| Compound | Symmetry | System | Functional | Remark | Result |
|---|---|---|---|---|---|
| BaCu2O2 | I41/amd | Sr substituting for Ba, 1 in 6 | r²SCAN | - | a-axis lattice constant 5.684 Å; unit-cell edge length c 10.01 Å; average bond length at the dopant site (6 nearest neighbors) 2.634 Å; relative change in mean atomic volume -1.917 % |
| InCuCa(10-10) surface | P-62m, hexagonal | 12.7 Å thick layer | HSE06 | - | theoretical band gap 0.00 eV |
| L12 Ni3Ge | - | Li_Ge center, site fraction 1/8 | HSE06 | doubtful | ΔE_sub -0.95 eV |
| Ba4Mg5Y | - | (110) film, about 12 Å thick (on the ordered crystal's own axes) | vdW-DF2 | - | WF 2.96 eV |
| gamma-TeO2(1 0 0) surface | - | 4.3 Å thick layer | HISS | - | E_vac − E_CBM 1.84 eV |
| Al5RhMoW | P4/mmm, tetragonal | Si_Al center (next to 6 Al, 2 Mo, 2 Rh and 2 W), site fraction 1/20 | HSE06 | doubtful: the cell isn't fully relaxed | N(E) within ~0.4 eV of EF 0.333 states/eV per atom |
| Ag2SiS3 | Cc, monoclinic | Pt_Ag center (site 1 of 2), site fraction 1/12 | rev-vdW-DF2 | - | M_tot per cell 0.999 μB; largest local magnetic moment (spin contribution) 0.371 μB |
| CsClF2 | C2/m | neutral F vacancy, 32-atom cell | PBEsol | - | theoretical max. energy gap near EF 2.154 eV; theoretical E_LUMO − E_HOMO 1.237 eV |
| NiPt2PdGe2 | P3m1, trigonal | - | r²SCAN | - | a-axis lattice constant 4.005 Å; unit-cell edge length c 6.501 Å; calculated density 12.88 g/cm³; mean nearest-neighbour (NN) spacing 2.451 Å; separation of the closest pair of atoms 2.385 Å |
| InNi3 | Pm-3m, cubic | Ca_Ni center, site fraction 1/24 | PBEsol+DMFT | - | largest long-lived d-shell local moment in the paramagnetic state 0.290 μB; largest instantaneous d-shell moment m_inst 1.017 μB |
| PtRhIr2 | P4/mmm, tetragonal | neutral Pt_Ir center, calculated in a cell of 32 atoms | r²SCAN | - | N(E) within ~0.4 eV of EF 1.261 states/eV per atom |
| CrV2S4Se2 | P3m1, trigonal | - | BEEF-vdW | doubtful: the moment doesn't fit the electron count, so bands are partly filled on this k-mesh | largest local magnetic moment (spin contribution) 0.935 μB |
| ZrIn2Te3(0 1 0) surface | C2/m, monoclinic | 6.4 Å thick layer | LDA | - | surface energy γ 0.76 J m⁻² |
| Mo3NbS4Se4 | Cm, monoclinic | - | rVV10 | - | formation energy -0.83 eV atom⁻¹ |
| orthorhombic NaBF4(1 0 0) surface | - | 3.4 Å thick layer | optB88-vdW | - | surface energy γ 0.26 J m⁻² |
| RbAu2AsS4 | I222 | - | PBEsol+D3 | doubtful: it includes the strain energy of another functional's geometry | formation energy -0.33 eV atom⁻¹ |